Computed values

CoNiCu$_5$ intermetallic (space group C2/c) was studied in HSE06 hybrid DFT (remark: doubtful: it includes the strain energy of another functional's geometry), where its alloy formation enthalpy from the Immm parent compounds Co$_2$Cu$_5$ and Ni$_2$Cu$_5$ equals -39.42 meV per atom.